crystal	symmetry	case	theory	remark	substitution energy [eV]
paramontroseite vanadium dioxide	-	Rh_V center, 1 in 8	GGA-PBEsol	-	4.4
rocksaline MgMoN2	-	Te_Mg center, 1 in 8	SG4	-	8.6
AgCu4	I4/mmm	Au substituting for Cu (next to 12 Cu), 1 in 20	r2SCAN+rVV10	-	-0.2
ordered Sn0.5Ge0.5	P-4m2	As_Ge center (next to 2 Ge and 2 Sn), 1 in 16	r²SCAN	doubtful	0.1
W2Rh9Zn	P4/mmm	In_Zn center, 1 in 4	SevenNet-l3i5 (machine-learned potential)	-	0.0
Nb9Mo7	Pm-3m	Hf_Nb center (next to 7 Mo and 1 Nb), 1 in 18	r²SCAN	-	0.4
BaOsF6	R-3m	Pb substituting for Ba, 1 in 4	HSE	doubtful: it includes the strain energy of another functional's geometry	5.6
In4AlAsSb4	P1	Cd_In center (site 2 of 4), 1 in 12	optB88-vdW	doubtful: it includes the strain energy of another functional's geometry	0.4
Pt4S4Se3Te	P3m1	Ga_Pt center (next to 6 Se), 1 in 12	r2SCAN+rVV10	-	-0.3
infinite-layer CaCuO2	-	Sc_Ca center, 1 in 8	GGA-PBEsol	-	-1.4
Nb3Ru4In	R-3m	Sc_Nb center (8-fold site), 1 in 12	r²SCAN	-	-1.6
SrAg2GaSn	I4mm	Cu_Ag center, 1 in 10	GGA-PBEsol	-	0.2